r2SCAN+U run on NiVO9P2 in No. 62 finished: electron effective mass = 39.00 mₑ